Ba2Sc2Sn2O (No. 139), 119Sn nuclear gamma resonance (NGR) spectrum
functional: DFT-r2SCAN
Sn Mössbauer isomer shift with respect to CaSnO3 or SnO2: 1.86 mm/s
quadrupole splitting ΔEQ of Sn: -0.10 mm/s
Sn-site Vzz: 1.17 ×10²¹ V/m²
Sn quadrupolar asymmetry parameter ηQ: 0.00

Na2SnGeCl6 (No. 146), 119Sn nuclear gamma resonance (NGR) spectrum
functional: r2SCAN+rVV10
Sn Mössbauer isomer shift with respect to CaSnO3 or SnO2: 3.79 mm/s
quadrupole splitting ΔEQ of Sn: 1.12 mm/s
Sn-site Vzz: -13.5 ×10²¹ V/m²
Sn quadrupolar asymmetry parameter ηQ: 0.00

Pd14AgSn (No. 123), 119Sn nuclear gamma resonance (NGR) spectrum
functional: DFT-r2SCAN
Sn Mössbauer isomer shift with respect to CaSnO3 or SnO2: 1.44 mm/s
quadrupole splitting ΔEQ of Sn: 0.11 mm/s
Sn-site Vzz: -1.34 ×10²¹ V/m²
Sn quadrupolar asymmetry parameter ηQ: 0.00

AgSn2Bi (No. 123), 119Sn nuclear gamma resonance (NGR) spectrum
functional: r2SCAN+rVV10
Sn Mössbauer isomer shift with respect to CaSnO3 or SnO2: 2.85 mm/s
quadrupole splitting ΔEQ of Sn: -0.08 mm/s
Sn-site Vzz: 1.01 ×10²¹ V/m²
Sn quadrupolar asymmetry parameter ηQ: 0.00

K2In2SnSe6 (No. 12), 119Sn nuclear gamma resonance (NGR) spectrum
functional: r2SCAN+rVV10
Sn Mössbauer isomer shift with respect to CaSnO3 or SnO2: 1.32 mm/s
quadrupole splitting ΔEQ of Sn: 0.24 mm/s
Sn-site Vzz: -2.91 ×10²¹ V/m²
Sn quadrupolar asymmetry parameter ηQ: 0.08

BiSnMoO6 (No. 102), 119Sn nuclear gamma resonance (NGR) spectrum
functional: DFT-r2SCAN
Sn Mössbauer isomer shift with respect to CaSnO3 or SnO2: 0.24 mm/s
quadrupole splitting ΔEQ of Sn: 0.68 mm/s
Sn-site Vzz: -7.53 ×10²¹ V/m²
Sn quadrupolar asymmetry parameter ηQ: 0.76

SnMoO2 (No. 13), 119Sn nuclear gamma resonance (NGR) spectrum
functional: r2SCAN+rVV10
Sn Mössbauer isomer shift with respect to CaSnO3 or SnO2: 2.80 mm/s
quadrupole splitting ΔEQ of Sn: -1.32 mm/s
Sn-site Vzz: 16.0 ×10²¹ V/m²
Sn quadrupolar asymmetry parameter ηQ: 0.07

YSn2Bi (No. 123), 119Sn nuclear gamma resonance (NGR) spectrum
functional: r2SCAN+rVV10
Sn Mössbauer isomer shift with respect to CaSnO3 or SnO2: 2.58 mm/s
quadrupole splitting ΔEQ of Sn: -1.03 mm/s
Sn-site Vzz: 12.4 ×10²¹ V/m²
Sn quadrupolar asymmetry parameter ηQ: 0.00

Cs3NpSn2Te6 (No. 12), 119Sn nuclear gamma resonance (NGR) spectrum
functional: r2SCAN+rVV10
Sn Mössbauer isomer shift with respect to CaSnO3 or SnO2: 3.27 mm/s
quadrupole splitting ΔEQ of Sn: 0.09 mm/s
Sn-site Vzz: -1.02 ×10²¹ V/m²
Sn quadrupolar asymmetry parameter ηQ: 0.19

ZnSnP4O12 (No. 15), 119Sn nuclear gamma resonance (NGR) spectrum
functional: DFT-r2SCAN
Sn Mössbauer isomer shift with respect to CaSnO3 or SnO2: 4.72 mm/s
quadrupole splitting ΔEQ of Sn: -0.41 mm/s
Sn-site Vzz: 4.80 ×10²¹ V/m²
Sn quadrupolar asymmetry parameter ηQ: 0.45

BaCa2SnBr8 (P2/m), 119Sn Mössbauer spectrum
functional: r2SCAN+rVV10
Sn Mössbauer isomer shift with respect to CaSnO3 or SnO2: 4.25 mm/s
quadrupole splitting ΔEQ of Sn: -0.26 mm/s
Sn-site Vzz: 3.07 ×10²¹ V/m²
Sn quadrupolar asymmetry parameter ηQ: 0.28

La9AlSn2 (No. 123), 119Sn nuclear gamma resonance (NGR) spectrum
functional: DFT-r2SCAN
Sn Mössbauer isomer shift with respect to CaSnO3 or SnO2: 1.78 mm/s
quadrupole splitting ΔEQ of Sn: -0.08 mm/s
Sn-site Vzz: 0.93 ×10²¹ V/m²
Sn quadrupolar asymmetry parameter ηQ: 0.00

Na3Sn4Cl12 (No. 204), 119Sn nuclear gamma resonance (NGR) spectrum
functional: r2SCAN+rVV10
Sn Mössbauer isomer shift with respect to CaSnO3 or SnO2: 3.92 mm/s
quadrupole splitting ΔEQ of Sn: -0.15 mm/s
Sn-site Vzz: 1.79 ×10²¹ V/m²
Sn quadrupolar asymmetry parameter ηQ: 0.00

MgPd3Sn (No. 15), 119Sn nuclear gamma resonance (NGR) spectrum
functional: DFT-r2SCAN
Sn Mössbauer isomer shift with respect to CaSnO3 or SnO2: 1.40 mm/s
quadrupole splitting ΔEQ of Sn: -0.22 mm/s
Sn-site Vzz: 2.60 ×10²¹ V/m²
Sn quadrupolar asymmetry parameter ηQ: 0.29

CoSnSb (F-43m), 119Sn Mössbauer spectrum
functional: DFT-r2SCAN
Sn Mössbauer isomer shift with respect to CaSnO3 or SnO2: 1.97 mm/s
quadrupole splitting ΔEQ of Sn: 0.00 mm/s

Pd6SnTeS (No. 107), 119Sn nuclear gamma resonance (NGR) spectrum
functional: DFT-r2SCAN
Sn Mössbauer isomer shift with respect to CaSnO3 or SnO2: 1.58 mm/s
quadrupole splitting ΔEQ of Sn: 0.25 mm/s
Sn-site Vzz: -3.00 ×10²¹ V/m²
Sn quadrupolar asymmetry parameter ηQ: 0.00

RbTlSnS3 (No. 63), 119Sn nuclear gamma resonance (NGR) spectrum
functional: r2SCAN+rVV10
Sn Mössbauer isomer shift with respect to CaSnO3 or SnO2: 1.36 mm/s
quadrupole splitting ΔEQ of Sn: 1.30 mm/s
Sn-site Vzz: -14.7 ×10²¹ V/m²
Sn quadrupolar asymmetry parameter ηQ: 0.66

Ag3Mg2SnS6 (No. 12), 119Sn nuclear gamma resonance (NGR) spectrum
functional: DFT-r2SCAN
Sn Mössbauer isomer shift with respect to CaSnO3 or SnO2: 1.34 mm/s
quadrupole splitting ΔEQ of Sn: 0.00 mm/s
Sn-site Vzz: 0.012 ×10²¹ V/m²
Sn quadrupolar asymmetry parameter ηQ: 0.71

La4Zn3Sn (No. 166), 119Sn nuclear gamma resonance (NGR) spectrum
functional: DFT-r2SCAN
Sn Mössbauer isomer shift with respect to CaSnO3 or SnO2: 1.99 mm/s
quadrupole splitting ΔEQ of Sn: -0.23 mm/s
Sn-site Vzz: 2.77 ×10²¹ V/m²
Sn quadrupolar asymmetry parameter ηQ: 0.00

ScMgSn (Pnma), 119Sn Mössbauer spectrum
functional: DFT-r2SCAN
Sn Mössbauer isomer shift with respect to CaSnO3 or SnO2: 1.78 mm/s
quadrupole splitting ΔEQ of Sn: -0.77 mm/s
Sn-site Vzz: 9.22 ×10²¹ V/m²
Sn quadrupolar asymmetry parameter ηQ: 0.13

CaSnN2 (No. 122), 119Sn nuclear gamma resonance (NGR) spectrum
functional: DFT-r2SCAN
Sn Mössbauer isomer shift with respect to CaSnO3 or SnO2: 0.93 mm/s
quadrupole splitting ΔEQ of Sn: -0.68 mm/s
Sn-site Vzz: 8.17 ×10²¹ V/m²
Sn quadrupolar asymmetry parameter ηQ: 0.00

Sc2SnP (No. 63), 119Sn nuclear gamma resonance (NGR) spectrum
functional: DFT-r2SCAN
Sn Mössbauer isomer shift with respect to CaSnO3 or SnO2: 1.93 mm/s
quadrupole splitting ΔEQ of Sn: 1.44 mm/s
Sn-site Vzz: 15.2 ×10²¹ V/m²
Sn quadrupolar asymmetry parameter ηQ: 0.98

In5Sn (No. 12), 119Sn nuclear gamma resonance (NGR) spectrum
functional: DFT-r2SCAN
Sn Mössbauer isomer shift with respect to CaSnO3 or SnO2: 2.66 mm/s
quadrupole splitting ΔEQ of Sn: 0.77 mm/s
Sn-site Vzz: -9.04 ×10²¹ V/m²
Sn quadrupolar asymmetry parameter ηQ: 0.43

Ca8Mg2Sn (No. 71), 119Sn nuclear gamma resonance (NGR) spectrum
functional: DFT-r2SCAN
Sn Mössbauer isomer shift with respect to CaSnO3 or SnO2: 1.91 mm/s
quadrupole splitting ΔEQ of Sn: 1.10 mm/s
Sn-site Vzz: -11.9 ×10²¹ V/m²
Sn quadrupolar asymmetry parameter ηQ: 0.86

SnB4S7 (No. 31), 119Sn nuclear gamma resonance (NGR) spectrum
functional: DFT-r2SCAN
Sn Mössbauer isomer shift with respect to CaSnO3 or SnO2: 3.69 mm/s
quadrupole splitting ΔEQ of Sn: 0.81 mm/s
Sn-site Vzz: -9.63 ×10²¹ V/m²
Sn quadrupolar asymmetry parameter ηQ: 0.28

HfZr2Sn (No. 123), 119Sn nuclear gamma resonance (NGR) spectrum
functional: DFT-r2SCAN
Sn Mössbauer isomer shift with respect to CaSnO3 or SnO2: 1.43 mm/s
quadrupole splitting ΔEQ of Sn: 0.14 mm/s
Sn-site Vzz: -1.66 ×10²¹ V/m²
Sn quadrupolar asymmetry parameter ηQ: 0.00

Ca8InSn2 (No. 12), 119Sn nuclear gamma resonance (NGR) spectrum
functional: DFT-r2SCAN
Sn Mössbauer isomer shift with respect to CaSnO3 or SnO2: 1.84 mm/s
quadrupole splitting ΔEQ of Sn: 0.30 mm/s
Sn-site Vzz: 3.20 ×10²¹ V/m²
Sn quadrupolar asymmetry parameter ηQ: 0.97

InGaSn2 (P4/mmm), 119Sn Mössbauer spectrum
functional: DFT-r2SCAN
Sn Mössbauer isomer shift with respect to CaSnO3 or SnO2: 2.84 mm/s
quadrupole splitting ΔEQ of Sn: -0.18 mm/s
Sn-site Vzz: 2.21 ×10²¹ V/m²
Sn quadrupolar asymmetry parameter ηQ: 0.08

C4H14Cl4N2Sn (No. 14), 119Sn nuclear gamma resonance (NGR) spectrum
functional: r2SCAN+rVV10
Sn Mössbauer isomer shift with respect to CaSnO3 or SnO2: 0.71 mm/s
quadrupole splitting ΔEQ of Sn: 0.36 mm/s
Sn-site Vzz: -3.87 ×10²¹ V/m²
Sn quadrupolar asymmetry parameter ηQ: 0.91

BaAuAlSn2 (No. 107), 119Sn nuclear gamma resonance (NGR) spectrum
functional: DFT-r2SCAN
Sn Mössbauer isomer shift with respect to CaSnO3 or SnO2: 2.25 mm/s
quadrupole splitting ΔEQ of Sn: 1.26 mm/s
Sn-site Vzz: -15.1 ×10²¹ V/m²
Sn quadrupolar asymmetry parameter ηQ: 0.19

InTiSnCl6 (No. 5), 119Sn nuclear gamma resonance (NGR) spectrum
functional: r2SCAN+rVV10
Sn Mössbauer isomer shift with respect to CaSnO3 or SnO2: 4.02 mm/s
quadrupole splitting ΔEQ of Sn: 0.72 mm/s
Sn-site Vzz: -8.06 ×10²¹ V/m²
Sn quadrupolar asymmetry parameter ηQ: 0.73

Ag8In2Sn (C2/m), 119Sn Mössbauer spectrum
functional: DFT-r2SCAN
Sn Mössbauer isomer shift with respect to CaSnO3 or SnO2: 2.08 mm/s